* boron diffusing through bulk rhodium: PBEsol (remark: the same calculation in r2SCAN missed its lab check) energy of the substitutional B above the most stable state of B there 1.35 eV, energy of the interstitial B above the most stable state of B there 0.00 eV
* B diffusion along the coherent interface of Rh(111) with Ru(0001), matched at 1:1 surface cells, rotated by 0°, Ru strained by -0.6% and -0.6%: PBEsol (remark: the same calculation in r2SCAN missed its lab check; an idealized interface) energy of the substitutional B above the most stable state of B there 1.39 eV, energy of the interstitial B above the most stable state of B there 0.00 eV
* interfacial diffusion of B along the Ti-terminated Rh(111)–TiN(111) coincidence boundary, coincidence-site match of 16:13 surface cells, θ = 13.9°, TiN strain -0.4%, -0.4%: r2SCAN (remark: this method missed its lab check; an idealized interface) energy of the substitutional B above the most stable state of B there 1.08 eV, energy of the interstitial B above the most stable state of B there 0.00 eV